When the oxygen recoil atom in ZnGaInO4 (layered, Ga/Zn-ordered structure, axes b < a < c, bonded to 3 In and 1 Zn, 182-atom cell at 0 K, kicked along [-0.12 -1 0.98], 48° from pointing at a bonded neighbour, on a line that passes 0.6 Å from the Ga atom 4.5 Å ahead) is calculated with r2SCAN molecular dynamics, the maximum kinetic energy of any atom other than the PKA at a recoil energy of 11.9 eV is 1.6 eV, the maximum kinetic energy of any atom other than the PKA at a recoil energy of 14.3 eV is 1.8 eV and the maximum kinetic energy of any atom other than the PKA at a recoil energy of 17.2 eV is 1.8 eV.
When the phosphorus recoil atom in GaP (space group F-43m) (struck atom bonded to 4 Ga, 144 atoms per cell, 0 K, momentum transfer along [0.32 -0.48 1], 26° off the direction to a bonded atom, Ga lying 2.1 Å downrange at a lateral offset of 1.0 Å) is calculated with r2SCAN molecular dynamics (remark: may be off, as a trajectory didn't conserve energy well), the maximum kinetic energy of any atom other than the PKA at a recoil energy of 39.1 eV is 10.5 eV.